Simulation summary

| compound | symmetry | case | functional | result |
|---|---|---|---|---|
| Sn3SiC4 | P-43m | - | optB88-vdW | highest Γ-point phonon frequency of the simulation cell 654.5 cm-1 |
| MnP-type NiSi | Pnma | (001) surface, 11.0 Å film | GGA-PBEsol | electronic DOS in a window of about ±0.2 eV centered on the Fermi energy 0.382 states/eV per atom |
| hexagonal dihafnium sulfide | #194 | neutral interstitial nitrogen atom, 24-atom supercell, Hf-rich conditions | MACE-MPA-0 (machine-learned potential) | defect formation energy -3.2 eV |
| omega-phase zirconium | - | - | rev-vdW-DF2 | electronic DOS in a window of about ±0.4 eV centered on the Fermi energy 1.076 states/eV per atom |